First-principles data

Task: estimate the HSE06@PBE result for O_i^0 in Mg4 Se9 Ta2 [P-3c1] (30 atoms per supercell).
Answer: calculated largest E_g near the Fermi energy 1.490 eV and calculated gap between the highest occupied and lowest unoccupied levels 1.490 eV

Task: estimate the DFT-PBEsol result for Cu3Sn [P63/mmc].
Answer: density of states within about 0.4 eV of the Fermi energy 0.263 states/eV per atom

Q: What does PW91 give for Ga2 In5 N7 [R3m] (remark: doubtful: it includes the strain energy of another functional's geometry)?
A: The enthalpy of formation is -0.13 eV/atom.

Task: estimate the DFT-PBE result for ordered Ta0.8Nb0.2C [C2/m].
Answer: density of states within about 0.2 eV of the Fermi energy 0.330 states/eV per atom, G_Hill 214.9 GPa and aggregate Young's modulus Y (VRH) 526.6 GPa

Q: What does PET-OMat-S (machine-learned potential) give for Ga2 S1 Sb2 Se1 Te4 [Imm2] (remark: doubtful: the cell and its end members may not have kept one structure)?
A: The mixing enthalpy with respect to Imm2 GaSbSeTe2 and Imm2 GaSbSTe2 is -8.650 meV/atom.

Q: What does MACE-MPA-0 (machine-learned potential) give for the (11-20) surface of TiVC2 [R-3m] (9.0 Å film)?
A: The surface energy per unit area is 2.85 J m⁻².

Task: estimate the MACE-MPA-0 (machine-learned potential) result for the (11-20) surface of PdAg3 [P-6m2] (4.2 Å film).
Answer: surface energy per unit area 1.01 J m⁻²

Q: What does DFT-r2SCAN give for a (001)-oriented surface of rammelsbergite (NiAs2) [Pnnm] (thickness t = 8.9 Å)?
A: The mean nearest-neighbour distance is 2.282 angstrom, the distance between the top and bottom atomic planes of the slab is 7.000 angstrom and the minimum nearest-neighbour distance is 2.240 angstrom.

Q: What does DFT-r2SCAN give for Pb5 S3 Se1 Te1(11-20) surface [R3m] (thickness t = 8.6 Å)?
A: The electron affinity χ is 3.36 eV.

Task: estimate the DFT-PBEsol result for ordered In0.75Ga0.25Te [I-42m].
Answer: mean atomic volume 29.6 Å^3/atom

Q: What does DFT-PBEsol give for Au_Mg in K2NiF4-type Rb2MgF4 (sublattice concentration 1/5)?
A: The cell length a is 4.175 angstrom, the unit cell dimension c is 13.56 angstrom, the avg. dopant–NN distance (6 neighbors) is 2.244 angstrom and the change in cell volume per atom is 4.743 %.

Q: What does DFT-PBE give for a neutral Si vacancy (site 2 of 3) in GeSi3O8 [Pmmm] (36-atom cell) (remark: doubtful: the moment doesn't fit the electron count, so bands are partly filled on this k-mesh)?
A: The total spin magnetic moment of the cell is 1.589 μB and the maximum spin magnetic moment on a single atom is 0.241 μB.

Task: estimate the PBE+D3(BJ) result for Sn_Se^0 (site 2 of 3) in ordered SnS0.5Se1.5 [Pm] (pure-element reservoirs, 24-atom supercell).
Answer: E_f 0.97 eV

Task: estimate the PW91 result for the (010) surface of Ni2GeSi [P21/m] (6.8 Å film).
Answer: work function 4.43 eV

Task: estimate the DFT-PBE result for v_Ni^0 in Al3 Co1 Ir1 Ni1 [P4mm] (24 atoms per supercell).
Answer: density of states within about 0.4 eV of the Fermi energy 0.374 states/eV per atom, spin polarisation near the Fermi level 10.69 %, total spin magnetic moment of the cell 1.618 μB and maximum spin magnetic moment on a single atom 0.466 μB

Task: estimate the DFT-r2SCAN result for Cr1 Si1 [P2_13] (remark: doubtful: it includes the strain energy of another functional's geometry).
Answer: enthalpy of formation -0.10 eV/atom
In experiments on Cr1 Si1 (P213), the formation enthalpy is -53.3 kJ/mol (298 K, Knudsen effusion mass spectrometry).